formula; system; functional; remark; result
the reaction Ru(Me-amd)2(CO)* → Ru(Me-amd)(CO)* + Me-amd* on Ru/Si-terminated CsCl-type RuSi(110); Me-amd: N,N'-dimethylacetamidinate; optB88-vdW//rev-vdW-DF2; this method puts whole depositions too far uphill; surface reaction energy ΔE, each adsorbate in its own cell -0.16 eV
formation of HF* and H* from H₂* and F* on the Si-terminated IrSi (011) facet in the b < a < c cell setting; -; optB88-vdW//rev-vdW-DF2; not checked against measurements; surface reaction energy ΔE, each adsorbate in its own cell 1.13 eV
elementary step CH₂CHCH* + O* → CH₂CHC* + OH* on Rh(111); -; r²SCAN+rVV10//rev-vdW-DF2; "not checked against measurements; the slab's lower magnetic state isn't used"; surface reaction energy ΔE, each adsorbate in its own cell 0.00 eV
amorphous Al₂O₃ network; reaction Al-O + CH3OH → Al-OCH3 + H-O of one molecule with one Al-O bond, attack at Al 4-fold coordinated by O, leaving O 3-fold coordinated by Al at 127° and 148° to the reacting bond, one 1.72 Å bond chosen for low product energy; r²SCAN on r²SCAN+rVV10 geometries; "the same calculation in r2SCAN+rVV10 missed its lab check on reaction energies; a learned potential made the glass; other bonds change too; the search is unsure in glasses with a metal; the molecule falls apart with no barrier; the attacked bond doesn't fully break"; ΔE_rxn (vs. free molecule + empty glass, negative = favourable) 0.37 eV
hydroxylated HfO₂ (monoclinic) (-111), 2.3 terminal + 2.3 bridging OH/nm^2; "reaction O-Hf(NEtMe)3* + OH → O-Hf(NEtMe)2(OH)* + NEtMe (ligand's substitution by a radical; following O-H* + Hf(NEtMe)4 → O-Hf(NEtMe)3* + HNEtMe; the grafted Hf is bonded to two O of the surface), slab model with a 1.31 nm² lateral cell"; RPBE//r²SCAN+rVV10; not checked against measurements; "net reaction energy including product desorption, from separated reactants to separated products -3.02 eV; energy change from the separated reactants to the separated products, at the energetically preferred site found -2.92 eV"
the reaction COOH* → COH* + O* on Mo(111); -; r²SCAN+rVV10//rev-vdW-DF2; not checked against measurements; surface reaction energy ΔE, each adsorbate in its own cell -0.70 eV
W(110) (clean surface); "reaction Mo(NtBu)2(NMe2)2 → Mo(NtBu)2(NMe2)* + NMe2* (Mo(NtBu)2(NMe2)2 = bis(tert-butylimido)bis(dimethylamido)molybdenum) at a full inhibitor layer of 3-hexyne (bound by hexyne → C6H9* + ½ H2; 3.4 per nm²), 1.48 nm² of surface per supercell"; rev-vdW-DF2//r²SCAN+rVV10; "not checked against measurements; a product has no bond to the surface, and might desorb"; energy change of reaction from isolated reactants to adsorbed products 2.58 eV
the reaction CHNH* → HCN* + H* on Si-terminated PtSi(011) (axes b < a < c); -; optB88-vdW//rev-vdW-DF2; not checked against measurements; surface reaction energy ΔE, each adsorbate in its own cell -0.11 eV
clean MgO(100); ligand transfer O* + Hhfac → O-H* + hfac*, which hands hfac to a top Mg atom (originally bonded to 5 O), periodic surface cell, 1.41 nm² in area; rev-vdW-DF2//r²SCAN+rVV10; not checked against measurements; ΔE_rxn (separated reactants → product) -1.67 eV
reaction Ru(EtCp)(dmpd)* → Ru(EtCp)* + dmpd* on Ru(0001); dmpd: 2,4-dimethylpentadienyl; optB88-vdW//rev-vdW-DF2; "this method puts whole depositions too far uphill; an adsorbed state has a lower form, perhaps behind a barrier"; surface reaction energy ΔE, each adsorbate in its own cell -2.63 eV
CNC(CH₂)NC* dissociation into CH₂CNC* and CN* on Ni(111); -; optB88-vdW//rev-vdW-DF2; not checked against measurements; surface reaction energy ΔE, each adsorbate in its own cell 0.84 eV
OSG (SiCOH) with a Si-CH₂-Si to Si-O-Si ratio of 1:3 (Si₃₂C₁₆O₄₈H₃₂ cell); reaction Si-C + NH3 → Si-NH2 + H-C of one molecule with one Si-C bond, 3 typical bonds, averaged; rev-vdW-DF2 on r²SCAN+rVV10 geometries; "the same calculation in r2SCAN+rVV10 missed its lab check on reaction energies; the glass is a bond-switching model"; ΔE_rxn (vs. free molecule + empty glass, negative = favourable) 0.29 eV